At the rigid-ion Morse (force field) level, calcium magnesium oxide [Imma] shows a relative energy vs. P4/mmm ordering of -39.27 meV atom⁻¹. At the GGA-PBEsol level, ScGaN2 [Imma] shows a relative energy vs. P4/mmm ordering of -31.65 meV atom⁻¹. At the GGA-PBEsol level, Li2SrTaNbO7 [I4mm] shows a relative energy vs. P4/mmm ordering of -0.106 meV atom⁻¹. According to GGA-PBEsol, Sn3GeSe4 [I4/mmm] (remark: doubtful: the cells may differ in a second way, such as a distortion that only some of them made, so their differences needn't come from the stated change) has a relative energy vs. P4/mmm ordering of -1.116 meV atom⁻¹.